DFT results

Compound & Symmetry & Case & Theory & Remark & Result \\
\hline
Si(100)-(2×1):H,OH with one of each on every dimer and all OH along the same edge of the row & - & N atom (in a molecule with no bond to the surface; bonded to 2 C; accepting an H bond from O) of intact adsorbed imidazole, adsorbed at a surface density of 0.85 × 10¹⁴ per cm² & r2SCAN ΔSCF on r2SCAN+rVV10 geometries & not checked against measurements; the surface is metastable, as it has a lower form & core-level N 1s binding-energy shift (relative to N bonded to 2 C in gaseous imidazole) -0.13 eV; initial-state part of the N 1s shift (relative to N bonded to 2 C in gaseous imidazole) 1.38 eV; final-state (screening) part of the N 1s shift (relative to N bonded to 2 C in gaseous imidazole) -1.51 eV \\
orthorhombic Hf0.5Zr0.5O2 between TiN(111) electrodes & - & N atom (bonded to 2 Ti at 2.10 to 2.16 Å and 3 Zr at 2.16 to 2.26 Å; 2.4 Å from the defect's centre; 1.3 Å outside the electrode's outer plane that the polarization points towards) at a Ti vacancy (in the electrode's outer plane that the polarization points towards) in a stack & LAK ΔSCF on r2SCAN geometries & atoms' shifts narrowly missed their lab check; one small model of the interface; atoms move off their sites; the stack's own moments are left out & defect-induced shift in the N 1s binding energy of the same atom -0.61 eV \\
aluminum nitride & - & Zn$_{\mathrm{Al}}$-V$_{\mathrm{N}}$ associate, charge -2, atom: N with 3 Al at 1.83 to 1.86 Å and 1 Zn at 2.08 Å, 2.1 Å from the defect & HSE06 ΔSCF on r2SCAN geometries & such values missed their lab check & N 1s core-electron binding energy shift (ΔCEBE) relative to the pristine lattice -1.78 eV \\
Si$_2$N$_2$O-on-silicon system with (001) substrate orientation & - & N atom (bonded to 3 Si at 1.69 to 1.75 Å; 2.9 Å from the defect's centre; 3.6 Å into the amorphous Si2N2O from the interface) at an N vacancy (charge +1; 4.6 Å into the amorphous Si2N2O from the interface) in a stack & r2SCAN ΔSCF on HSE06 geometries & atoms' shifts narrowly missed their lab check; one small model of the interface & ΔE$_B$(N 1s) referenced to the average line position inside the a-Si$_2$N$_2$O layer without the defect 0.64 eV \\
bare Mo(110) & - & N atom (bonded to 2 C and Hf) of intact adsorbed Hf(NEt2)4, coverage 0.65 per nm² & r2SCAN ΔSCF on r2SCAN+rVV10 geometries & not checked against measurements; the hole is probably overscreened in this small cell; a charge-transfer final state, so the main line may lie higher & core-level N 1s binding-energy shift (relative to N bonded to 2 C and Hf in gaseous Hf(NEt2)4, after adding the adsorbate-free surface's work function) 0.07 eV; final-state (screening) part of the N 1s shift (relative to N bonded to 2 C and Hf in gaseous Hf(NEt2)4, after adding the adsorbate-free surface's work function) -1.54 eV \\
Ru(0001)-(1×1)-H with H in all fcc hollows & - & N atom (bonded to 2 C and Al) of intact adsorbed Al(NMe2)3, adsorbed at a surface density of 0.99 × 10¹⁴ per cm² & r2SCAN ΔSCF on r2SCAN+rVV10 geometries & not checked against measurements; a bond of the surface opens; the hole is probably overscreened in this small cell & core-level N 1s binding-energy shift (relative to N bonded to 2 C and Al in gaseous Al(NMe2)3, after adding the adsorbate-free surface's work function) -1.17 eV; final-state (screening) part of the N 1s shift (relative to N bonded to 2 C and Al in gaseous Al(NMe2)3, after adding the adsorbate-free surface's work function) -1.64 eV \\
clean (-111)-oriented monoclinic ZrO$_2$ surface & - & N atom (bonded to 2 C and Zr, and to Zr of the surface; one of 3 alike) of intact adsorbed ZrCp(NMe2)3, adsorbed at a surface density of 0.75 × 10¹⁴ per cm² & PBEsol ΔSCF on r2SCAN+rVV10 geometries & not checked against measurements & ΔE$_B$ N 1s relative to ZrCp(NMe2)3 in the gas phase, N with 2 C and Zr neighbours, averaged over 3 atoms 0.46 eV \\
bare Cu(100) & - & N atom (in N2; bonded to N) of reacted N2O (split into N2 (on Cu) and O (on Cu)), coverage 0.99 per nm² & RPBE ΔSCF on r2SCAN+rVV10 geometries & not checked against measurements; other products may be lower & core-level N 1s binding-energy shift (relative to N bonded to N and O in gaseous N2O, after adding the adsorbate-free surface's work function) -8.33 eV \\
clean (001)-oriented monoclinic HfO$_2$ surface & - & N atom (bonded to N, and to O and Hf of the surface) of intact adsorbed N2O, adsorbed at a surface density of 0.95 × 10¹⁴ per cm² & HSE06 ΔSCF on r2SCAN+rVV10 geometries & not checked against measurements; the surface is metastable, as it has a lower form; less sure, as electrons probably drifted into a level that the hole pulls down & N 1s binding energy shift relative to N bonded to N in gas-phase N$_2$O -1.49 eV \\
α-cristobalite SiO$_2$(101) slab with single (Q3) silanols at a coverage of 4.9 nm⁻² & - & N atom (in C8H17CoN2; bonded to 2 C and Co; accepting an H bond from O; one of 2 alike) of the adsorbed product of the step O-H* + Co(iPr-amd)2 → O-Co(iPr-amd)* + HiPr-amd (iPr-amd = N,N'-diisopropylacetamidinato), adsorbed at a surface density of 0.61 × 10¹⁴ per cm² & r2SCAN ΔSCF on r2SCAN+rVV10 geometries & not checked against measurements; the product may have lower forms & XPS chemical shift of N 1s vs. N bonded to 3 H in NH$_3$(g) -2.25 eV; initial-state contribution to the N 1s core-level shift relative to N bonded to 3 H in gas-phase NH$_3$ 0.71 eV; electronic relaxation part of the nitrogen 1s XPS shift, referenced to N attached to 3 H in NH$_3$ vapour -2.96 eV \\
pristine Cu$_2$O (111) facet & - & N atom (in C5H8N2; bonded to 3 C; one of 2 alike) of reacted 1,3-dimethylimidazol-2-ylidene (turned into C5H8N2O (with O from the slab, with no bond to the surface)), adsorbed at a surface density of 0.81 × 10¹⁴ per cm² & HSE06 ΔSCF on r2SCAN+rVV10 geometries & not checked against measurements; another termination may be more stable; the surface is metastable, as it has a lower form; includes a rearrangement of the slab; other products may be lower; less sure, as electrons probably drifted into a level that the hole pulls down & N 1s core-level shift vs. N bonded to 3 C in gas-phase 1,3-dimethylimidazol-2-ylidene 0.58 eV \\
hydroxylated wurtzite ZnO(0001), with 5.6 bridging OH per nm² & - & N atom (in C4H13N2Si; bonded to 2 C and Si; one of 2 alike) of the adsorbed product of the step O-H* + SiH(NMe2)3 → O-SiH(NMe2)2* + HNMe2, coverage 0.92 per nm² & HSE06 ΔSCF on r2SCAN+rVV10 geometries & not checked against measurements; the slab has an unscreened polarization field; the product may have lower forms & N 1s CLS (ref.: N bonded to 2 C and Si in SiH(NMe2)3 gas) -1.43 eV \\
gallium(III) nitride & - & Ca$_{\mathrm{Ga}}$-Sn$_{\mathrm{Ga}}$ associate, charge 0, atom: N with 2 Ga at 1.91 Å, 1 Sn at 2.00 Å and 1 Ca at 2.26 Å, 2.0 Å from the defect & HSE06 ΔSCF on r2SCAN geometries & such values missed their lab check & N 1s core-electron binding energy shift (ΔCEBE) relative to the pristine lattice -0.34 eV \\
p(2×2) asymmetric-dimer reconstruction of clean Ge(100) & - & N atom (in C4H12NSi; bonded to 2 C and Si) of the adsorbed product of the step SiH2(NEt2)2 → SiH2(NEt2)* + NEt2*, adsorbed at a surface density of 0.78 × 10¹⁴ per cm² & HSE06 ΔSCF on r2SCAN+rVV10 geometries & not checked against measurements; the product may have lower forms & N 1s core-level BE shift referenced to N bonded to 2 C and Si in the isolated BDEAS precursor -0.81 eV \\
bare (111)-oriented aluminum surface & - & N atom (bonded to 2 C and Zr, and to Al of the surface; one of 2 alike) of intact adsorbed ZrCp(NMe2)3, adsorbed at a surface density of 0.91 × 10¹⁴ per cm² & RPBE ΔSCF on r2SCAN+rVV10 geometries & not checked against measurements; partly dissociated, with a bond stretched by over 18% & core-level N 1s binding-energy shift (relative to N bonded to 2 C and Zr in gaseous ZrCp(NMe2)3, a mean over 3 such atoms, after adding the adsorbate-free surface's work function) -0.20 eV \\
SiO$_2$ on the Si$_3$N$_4$ substrate & - & N atom (bonded to 3 Si at 1.72 to 1.74 Å; 2.5 Å from the defect's centre; 3.2 Å into the amorphous Si3N4 from the interface) at an N dangling bond (backed by two Si) with Se in place of the N (charge 0; 5.6 Å into the amorphous Si3N4 from the interface) in a stack & r2SCAN ΔSCF on HSE06 geometries & atoms' shifts narrowly missed their lab check; one small model of the interface & ΔE$_B$(N 1s) referenced to the average line position inside the a-Si$_3$N$_4$ layer without the defect -0.52 eV \\
bare (110)-oriented tungsten surface & - & N atom (bonded to 2 C and Si, and to W of the surface) of intact adsorbed trimethyl(pyrrolidino)silane, adsorbed at a surface density of 0.88 × 10¹⁴ per cm² & RPBE ΔSCF on r2SCAN+rVV10 geometries & not checked against measurements & core-level N 1s binding-energy shift (relative to N bonded to 2 C and Si in gaseous SiMe3(NC4H8), after adding the adsorbate-free surface's work function) 0.73 eV \\
β-Si3N4(0001) with 6.0 OH and 6.0 NH per nm² & - & N atom (in C12H33N4Zr; bonded to 2 C and Zr; one of 3 alike) of reacted Zr(NEtMe)4 (turned into C12H33N4Zr (with H from the slab, on O)), coverage 0.67 per nm² & HSE06 ΔSCF on r2SCAN+rVV10 geometries & not checked against measurements; the surface is metastable, as it has a lower form; other products may be lower & N 1s core-level shift (CLS) referenced to N bonded to 2 C and Zr in a free Zr(NMeEt)4 molecule 0.06 eV \\
bare Pt(111) & - & N atom (in C5H16NSi2; bonded to H and 2 Si, and to Pt of the surface) of reacted SiMe3(NHSiMe3) (split into C5H16NSi2 (on Pt) and CH3 (on Pt)), coverage 0.94 per nm² & PBEsol ΔSCF on r2SCAN+rVV10 geometries & not checked against measurements; other products may be lower & core-level N 1s binding-energy shift (relative to N bonded to H and 2 Si in gaseous SiMe3(NHSiMe3), after adding the adsorbate-free surface's work function) 0.61 eV \\
SiO$_2$ on the polar planes of GaN & - & N atom (bonded to 1 Si at 1.68 Å and 3 Ga at 1.98 to 2.04 Å; bonded to the added Si; 1.5 Å into the GaN from the interface at the Ga face (0001) of GaN) at a Ga dangling bond (backed by three N) with Si in place of the Ga (charge +2; 1.3 Å into the GaN from the interface at the Ga face (0001) of GaN) in a stack & r2SCAN ΔSCF on HSE06 geometries & atoms' shifts narrowly missed their lab check; one small model of the interface & N 1s binding energy shift referenced to the average in the interior of defect-free GaN 1.47 eV \\
clean bixbyite In$_2$O$_3$(111) surface & - & N atom (bonded to 2 C and Hf; one of 2 alike) of intact adsorbed Hf(NMe2)4, adsorbed at a surface density of 0.56 × 10¹⁴ per cm² & HSE06 ΔSCF on r2SCAN+rVV10 geometries & not checked against measurements & N 1s XPS chemical shift vs. N bonded to 2 C and one Hf in gaseous tetrakis(dimethylamido)hafnium -0.10 eV \\
bare CoSi$_2$(111) slab whose topmost trilayer is Si–Co–Si & - & N atom (bonded to 2 C and Si, and to Si of the surface) of intact adsorbed SiH3(NMe2), adsorbed at a surface density of 0.91 × 10¹⁴ per cm² & PBEsol ΔSCF on r2SCAN+rVV10 geometries & not checked against measurements; at best metastable, as a reacted form is lower & core-level N 1s binding-energy shift (relative to N bonded to 2 C and Si in gaseous SiH3(NMe2), after adding the adsorbate-free surface's work function) 0.71 eV \\
Al$_2$O$_3$-covered GaN(0001) & - & N atom (bonded to 3 Ga at 1.84 Å; 2.3 Å from the defect's centre; 6.4 Å into the GaN from the interface at the N face (000-1) of GaN) at a Ga vacancy (charge -3; 4.2 Å into the GaN from the interface at the N face (000-1) of GaN) in a stack & r2SCAN ΔSCF on HSE06 geometries & atoms' shifts narrowly missed their lab check; one small model of the interface; the glass has partly ordered & N 1s binding energy shift referenced to the average in the interior of defect-free GaN -2.40 eV \\
TiSi$_2$(001) (Strukturbericht C54, clean surface) & - & N atom (bonded to 2 C and Sn; one of 2 alike) of intact adsorbed Sn(NMe2)4, adsorbed at a surface density of 0.64 × 10¹⁴ per cm² & RPBE ΔSCF on r2SCAN+rVV10 geometries & not checked against measurements; the thin slab distorts; the surface is metastable, as it has a lower form; partly dissociated, with a bond stretched by over 18%; at best metastable, as a reacted form is lower & Fermi-referenced nitrogen 1s binding energy plus the adsorbate-free surface's work function, minus the 1s binding energy of nitrogen bonded to 2 C and Sn in gaseous Sn(NMe2)4 -1.86 eV \\
bare (111)-oriented iridium surface & - & N atom (in C4H12N2Ti; bonded to 2 C and Ti) of the adsorbed product of the step Ti(NMe2)3* → Ti(NMe2)2* + NMe2* (earlier: Ti(NMe2)4 dissociates at its bond to NMe2), adsorbed at a surface density of 0.98 × 10¹⁴ per cm² & r2SCAN ΔSCF on r2SCAN+rVV10 geometries & not checked against measurements; the product may have lower forms & N 1s BE shift vs. N bonded to 2 C and Ti in Ti(NMe2)4(g) (adsorbate-free surface WF added) 0.34 eV; initial-state part of the N 1s shift (relative to N bonded to 2 C and Ti in gaseous Ti(NMe2)4, after adding the adsorbate-free surface's work function) 2.17 eV; final-state (screening) part of the N 1s shift (relative to N bonded to 2 C and Ti in gaseous Ti(NMe2)4, after adding the adsorbate-free surface's work function) -1.83 eV \\
amorphous ZrO2 between TiN(001) electrodes with 5.2 more O per nm² & - & N atom (bonded to 6 Ti at 2.07 to 2.15 Å; 3.0 Å from the defect's centre; 2.2 Å into the electrode from the electrode's other outer plane) at O on N's site (4.3 Å into the electrode from the electrode's outer plane) in a stack & PBEsol ΔSCF on r2SCAN geometries & atoms' shifts narrowly missed their lab check; one small model of the interface & defect-induced shift in the N 1s binding energy of the same atom 0.12 eV; N 1s binding-energy shift excluding final-state screening, vs. the same atom with no defect 0.09 eV; final-state relaxation contribution to the N 1s BE shift vs. the same atom with no defect 0.03 eV \\
Si3N4 on the polar faces of GaN & - & N atom (bonded to 3 Si at 1.75 to 1.95 Å; 2.4 Å from the defect's centre; 3.6 Å into the amorphous Si3N4 from the interface at the N face (000-1) of GaN) at interstitial H (charge +1; 1.9 Å into the amorphous Si3N4 from the interface at the N face (000-1) of GaN) in a stack & r2SCAN ΔSCF on HSE06 geometries & atoms' shifts narrowly missed their lab check; one small model of the interface; includes this model's interface dipole & N 1s binding energy shift referenced to the average in the interior of defect-free GaN 1.30 eV \\
Si$_3$N$_4$ on the polar planes of Al$_{0.25}$Ga$_{0.75}$N & - & N atom (bonded to 2 Si at 1.60 to 1.64 Å with an angle of 131°; 1.8 Å from the defect's centre; 3.7 Å into the amorphous Si3N4 from the interface at the N face (000-1) of Al0.25Ga0.75N) at an N vacancy (charge -1; 2.3 Å into the amorphous Si3N4 from the interface at the N face (000-1) of Al0.25Ga0.75N) in a stack & r2SCAN ΔSCF on HSE06 geometries & atoms' shifts narrowly missed their lab check; one small model of the interface; includes a wider rearrangement of the stack; a bond of the stack has broken; a lower structure may be missing; includes this model's interface dipole & N 1s binding energy shift referenced to the average in the interior of defect-free Al$_{0.25}$Ga$_{0.75}$N -1.74 eV \\
amorphous Al2O3 with 7.2 OH per nm² & - & N atom (bonded to 2 C and Hf, and to Al of the surface) of intact adsorbed Hf(NEtMe)4, coverage 0.45 per nm² & HSE06 ΔSCF on r2SCAN+rVV10 geometries & not checked against measurements; one small patch, and a learned potential made the glass; the surface is metastable, as it has a lower form; at best metastable, as a reacted form is lower & N 1s binding energy shift vs. N bound to 2 C and Hf in gaseous TEMAH 0.61 eV \\
pristine GaAs (110) facet & - & N atom (bonded to 2 C and Ta, and to Ga of the surface) of intact adsorbed Ta(NMe2)5, adsorbed at a surface density of 0.74 × 10¹⁴ per cm² & HSE06 ΔSCF on r2SCAN+rVV10 geometries & not checked against measurements & N 1s binding energy shift with respect to N bonded to 2 C and Ta in gaseous pentakis(dimethylamido)tantalum, average of 5 such atoms 0.25 eV \\
bare (0001)-oriented cobalt surface & - & N atom (bonded to 2 C) of intact adsorbed 1,2,4-triazole, adsorbed at a surface density of 1.19 × 10¹⁴ per cm² & PBEsol ΔSCF on r2SCAN+rVV10 geometries & not checked against measurements; a charge-transfer final state, so the main line may lie higher & core-level N 1s binding-energy shift (relative to N bonded to 2 C in gaseous triazole, after adding the adsorbate-free surface's work function) -0.91 eV \\
h-BN & P63/mmc & B on N's site next to B on N's site, at the measured lattice, charge -2, atom: N with 3 B at 1.38 to 1.44 Å, 2.5 Å from the defect & r2SCAN ΔSCF & such values missed their lab check & N 1s core-electron binding energy shift (ΔCEBE) relative to the pristine lattice -2.86 eV; initial-state N 1s binding-energy shift with respect to the pristine crystal -2.73 eV; final-state contribution to the N 1s core-level shift relative to the perfect crystal -0.13 eV \\